Calculated properties

[HSE] K4BeAs2 (R-3m): calculated energy band gap = 1.53 eV
[r2SCAN+rVV10] Na3MnNH2 (P4/nmm): mass per unit volume = 2.40 g/cm3, formation energy with respect to competing phases = 86 meV per atom, cohesive energy of the solid = 2.61 eV atom⁻¹
[r²SCAN] LiCuF4 (P21/c): atomic volume = 10.2 Å^3/atom
[r2SCAN+rVV10] silver bismuth ditelluride (R-3m): G = 21 GPa, modulus of elasticity = 57 GPa
[r²SCAN] UOsB4 (Cmmm): mass per unit volume = 12.70 g/cm3, formation energy with respect to competing phases = -30 meV per atom, cohesive energy of the solid = 6.92 eV atom⁻¹, Fermi-level density of states = 0.45 per eV per atom
[r2SCAN+D4] CdThBr6 (R3): mass per unit volume = 4.92 g/cm3
[r²SCAN] Lu2Pt2Pb (P4/mbm): atomic volume = 21.3 Å^3/atom
[derived from the RPA on formation and cohesion (on PBEsol's orbitals)] ordered Na0.5Li2.5BN2 (P2/m): random-phase approximation (RPA) formation energy E_f normalized per N atom = -2.53 eV
[the learned potential PET-MAD, at its own relaxed structure and not DFT's] SrMgTiO4 (Aem2): equilibrium volume predicted by a machine-learned interatomic potential = 12.11 Å^3/atom, formation energy from a machine learning potential at its own optimized geometries = -3.260 eV atom⁻¹, ΔE_MLIP vs. competing phases (all phases MLIP-relaxed) = 76 meV per atom
[r2SCAN+rVV10] NdTcB2O8 (P-1), spin polarization neglected: formation energy per atom = -2.46 eV atom⁻¹
[r²SCAN] Rh2CoIn (Fm-3m): calculated energy band gap = 0.00 eV
[GGA-PBE] elemental antimony (P63/mmc): mass per unit volume = 7.36 g/cm3, formation energy with respect to competing phases = 284 meV per atom, cohesive energy of the solid = 2.41 eV atom⁻¹, Fermi-level density of states = 0.67 per eV per atom; vs experimental value: Sb (R-3m): cohesive energy 262.3 kJ/mol (enthalpy of atomization at 298 K); Sb (rhombohedral, R-3m): density 6.7 g/cm³ (293 K)